Calculated properties

| crystal | space group | functional | result |
|---|---|---|---|
| hexagonal Ti₄In₃ | P6/mmm, #191 | r2SCAN meta-GGA | elastic constant (C11) 194 GPa; elastic constant (C12) 44.2 GPa; elastic constant (C13) 49.4 GPa; elastic constant (C33) 196 GPa; elastic constant (C44) 71.0 GPa |
| orthorhombic LaCo₃B | Imma, #74 | r2SCAN meta-GGA | electrons per atom (filled shells, B 2p) 2.8; band centre from the Fermi level (filled shells, B 2p) -3.84 eV |
| tetragonal Y₂Pd₉Te | P4/mmm, #123 | r2SCAN meta-GGA | shear modulus 51.2 GPa; Young's modulus 137 GPa; Poisson ratio 0.34; density 10.3 g/cm³; hydrostatic bulk modulus 140 GPa; universal anisotropy index 0.29 |
| tetragonal Fr₂CuCl₅ | I4mm, #107 | r2SCAN+SOC | valence spin splitting 3 meV; valence spin splitting coefficient α 0.05 eV Å; conduction spin splitting 1 meV |